Q: What does r2SCAN+rVV10 give for a rhombohedral F12 S2 Si1(011̄8) slab (R3̄m) (remark: perhaps lowered by a distortion)?
A: The surface energy is 0.1 J m-2.

Q: What does Boltzmann equation in r2SCAN+rVV10 give for trigonal O20 Sb4 Si4 Sr1 Tl2 (P3̄1m) (temperature: 300)?
A: The mean phonon Γ/ω (r2SCAN+vdW, 300 K) is 1.3 %.

Q: What does r2SCAN+U give for tetragonal Hf2 O6 Ti1 (P4₂/mnm)?
A: The K_0 is 229 GPa.

Q: What does r2SCAN meta-GGA give for Li2Zr7S9 (P-31m)?
A: The density is 4.90 g cm⁻³, the E_hull (compound itself excluded from the hull) is 139 meV per atom, the energy of cohesion is 5.53 eV per atom and the DOS at the Fermi level is 0.31 per eV per atom.